First-principles data

B2 CoFe [Pm-3m], +2.4% biaxial strain in the (110) plane
functional: HISS
DOS near EF (about ±0.2 eV): 0.121 states/eV per atom
spin polarisation near the Fermi level: 81.93 %
largest atomic spin magnetic moment: 3.437 μ_B
strain energy: 15.79 meV/atom
average of the two in-plane principal stresses (tension taken as positive): 8.573 GPa
experimental value: unstrained CoFe (Pm-3m): ordered moment = 2.9 μB (for Fe, ordered alloy, neutron diffraction and magnetometer)

AuCaLaPd [Amm2, orthorhombic]
functional: HSE06 hybrid DFT
DOS near EF (about ±0.2 eV): 0.522 states/eV per atom
mean magnitude of the group velocity on the Fermi surface: 4.847 10⁵ m/s

MoSSe3Ti [P3m1, trigonal], (0001) plane strained biaxially by +1.6%
functional: vdW-DF3-opt2
DOS near EF (about ±0.2 eV): 0.395 states/eV per atom
strain energy: 6.101 meV/atom
average of the two in-plane principal stresses (tension taken as positive): 2.940 GPa

N2NbV [Imm2, orthorhombic]
functional: DFT (PBEsol)
DOS near EF (about ±0.2 eV): 0.159 states/eV per atom
mean magnitude of the group velocity on the Fermi surface: 2.664 10⁵ m/s
GH: 234.1 GPa
aggregate Young's modulus Y (VRH): 571.6 GPa
free-carrier plasma energy averaged over all directions: 1.667 eV
orientation-averaged ρλ product: 49.37 10⁻¹⁶ Ω m²

CaLi [Pm-3m]
functional: r2SCAN meta-GGA
DOS near EF (about ±0.2 eV): 0.847 states/eV per atom
mean magnitude of the group velocity on the Fermi surface: 6.049 10⁵ m/s

Ti3MoAl2C2 [P3m1]
functional: r2SCAN+D3(BJ)-ATM+SOC
DOS near EF (about ±0.2 eV): 0.334 states/eV per atom

NiSb2Zn [P-3m1, trigonal], in the unit cell of AuNiSb2
functional: HISS
DOS near EF (about ±0.2 eV): 0.310 states/eV per atom
mean magnitude of the group velocity on the Fermi surface: 7.773 10⁵ m/s

AlBaPdSi2 [I4mm, tetragonal]
functional: LAK
DOS near EF (about ±0.2 eV): 0.342 states/eV per atom

CdNi4Sc [F-43m, cubic], under uniaxial strain of +2% in the [001] direction
functional: r2SCAN meta-GGA
DOS near EF (about ±0.2 eV): 0.632 states/eV per atom
strain energy: 2.709 meV/atom
uniaxial stress (+ tensile, − compressive): 3.268 GPa

YZn2Ge [Amm2]
functional: r2SCAN+SOC
DOS near EF (about ±0.2 eV): 0.326 states/eV per atom

Al4MgSr [P6/mmm, hexagonal], under uniaxial strain of +1% in the [11-20] direction
functional: mBEEF
DOS near EF (about ±0.2 eV): 0.403 states/eV per atom

AuHf [P4/mmm, tetragonal]
functional: SCAN
DOS near EF (about ±0.2 eV): 0.882 states/eV per atom
mean magnitude of the group velocity on the Fermi surface: 5.848 10⁵ m/s
free-carrier plasma energy averaged over all directions: 7.096 eV
in-plane Drude plasma frequency: 7.456 eV
free-carrier plasma energy in the c direction: 6.317 eV
orientation-averaged ρλ product: 6.619 10⁻¹⁶ Ω m²

Co2GaLa [R-3m, rhombohedral]
functional: AM05
DOS near EF (about ±0.2 eV): 1.108 states/eV per atom
mean magnitude of the group velocity on the Fermi surface: 2.500 10⁵ m/s
spin polarisation near the Fermi level: -28.55 %
largest atomic spin magnetic moment: 0.357 μ_B

cubic Laves phase Cr2Nb
functional: AM05
DOS near EF (about ±0.2 eV): 1.179 states/eV per atom

NbTa2W [F-43m, cubic], in the unit cell of Ta2WMo
functional: DFT-LDA
DOS near EF (about ±0.2 eV): 0.935 states/eV per atom
mean magnitude of the group velocity on the Fermi surface: 6.837 10⁵ m/s

CoFe2 [I4/mmm, tetragonal], 4 GPa
functional: DFT (PBEsol)
DOS near EF (about ±0.2 eV): 0.580 states/eV per atom
mean magnitude of the group velocity on the Fermi surface: 4.303 10⁵ m/s
spin polarisation near the Fermi level: -40.34 %
largest atomic spin magnetic moment: 2.600 μ_B

Cu4NiRu [P4/mmm, tetragonal]
functional: DFT-LDA
DOS near EF (about ±0.2 eV): 0.668 states/eV per atom

As4CuZr2 [P-4m2, tetragonal], (001) plane strained biaxially by -0.75%
functional: r2SCAN meta-GGA
DOS near EF (about ±0.2 eV): 0.207 states/eV per atom
strain energy: 1.316 meV/atom
average of the two in-plane principal stresses (tension taken as positive): -1.371 GPa

Ga2Mg6Pt [P-62m, hexagonal]
functional: r2SCAN meta-GGA
DOS near EF (about ±0.2 eV): 0.316 states/eV per atom

FeRuScZr [F-43m, cubic], (001) plane strained biaxially by -0.75%
functional: LAK
DOS near EF (about ±0.2 eV): 0.454 states/eV per atom
mean magnitude of the group velocity on the Fermi surface: 6.011 10⁵ m/s

In3B2As5 [I-4m2]
functional: r2SCAN+rVV10
DOS near EF (about ±0.2 eV): 0.047 states/eV per atom

N3WZr2 [P-3m1, trigonal]
functional: HSE06 hybrid DFT
DOS near EF (about ±0.2 eV): 0.387 states/eV per atom

NiPdSi2 [Pmm2, orthorhombic]
functional: r2SCAN+rVV10+SOC
DOS near EF (about ±0.2 eV): 0.265 states/eV per atom
mean magnitude of the group velocity on the Fermi surface: 6.513 10⁵ m/s

As2BaPd [Cmcm, orthorhombic]
functional: DFT (PBEsol)
DOS near EF (about ±0.2 eV): 0.351 states/eV per atom

Al4Ir2Ti [R-3m, rhombohedral]
functional: r2SCAN+rVV10+SOC
DOS near EF (about ±0.2 eV): 0.305 states/eV per atom

NiAs-type TiAs [P63/mmc], at 4 GPa
functional: DFT-LDA
DOS near EF (about ±0.2 eV): 0.760 states/eV per atom
mean magnitude of the group velocity on the Fermi surface: 3.190 10⁵ m/s

GePd3Pt3Si2 [P-62m, hexagonal]
functional: r2SCAN meta-GGA
DOS near EF (about ±0.2 eV): 0.182 states/eV per atom

In3La3Rh2 [P-62m, hexagonal]
functional: rVV10
DOS near EF (about ±0.2 eV): 0.725 states/eV per atom

Ta2GaC [R-3m]
functional: GAM
DOS near EF (about ±0.2 eV): 0.568 states/eV per atom
mean magnitude of the group velocity on the Fermi surface: 4.344 10⁵ m/s
free-carrier plasma energy averaged over all directions: 5.204 eV
in-plane Drude plasma frequency: 5.271 eV
free-carrier plasma energy in the c direction: 5.068 eV
orientation-averaged ρλ product: 9.767 10⁻¹⁶ Ω m²

Cl2Lu2Pb [R-3m, rhombohedral]
functional: r2SCAN+rVV10
DOS near EF (about ±0.2 eV): 0.134 states/eV per atom

Mo2Ni [I4/mcm, tetragonal]
functional: DFT (PBEsol)
DOS near EF (about ±0.2 eV): 1.030 states/eV per atom
GH: 100.7 GPa
aggregate Young's modulus Y (VRH): 268.7 GPa
elastic tensor component C11: 395.9 GPa
elastic tensor component C12: 233.0 GPa
elastic tensor component C13: 195.1 GPa

Ca2IrB [R3m]
functional: r2SCAN meta-GGA
DOS near EF (about ±0.2 eV): 0.540 states/eV per atom
free-carrier plasma energy averaged over all directions: 4.019 eV
in-plane Drude plasma frequency: 4.604 eV
free-carrier plasma energy in the c direction: 2.461 eV
orientation-averaged ρλ product: 16.46 10⁻¹⁶ Ω m²
(ρλ)_ab: 12.95 10⁻¹⁶ Ω m²